First-principles data

Compound	Case	Method	Remark	Reaction energy at infinite separation of the adsorbed species [eV]
the reaction cyclo[C(C(C)(CH))CCC(CH3)(O)CHCH]* + O* → cyclo[C(C(C)2)CCC(CH3)(O)CHCH]* + OH* on Ru(10-11)	-	r²SCAN+rVV10//rev-vdW-DF2	not checked against measurements	0.75
acac loss from adsorbed MoO(acac), giving MoO* + acac*, on Mo(111)	acac: acetylacetonate	RPBE//rev-vdW-DF2	this method puts whole depositions too far uphill	-0.22
the reaction C2H6* → 2 CH3* on N-terminated ε-TaN(10-11)	-	rev-vdW-DF2	not checked against measurements	-0.71
dissociation of Al(acac)Cl* into Al(acac)* and Cl* on Al/Ni-terminated NiAl(110)	acac: acetylacetonate	rev-vdW-DF2	this method puts whole depositions too far uphill	0.64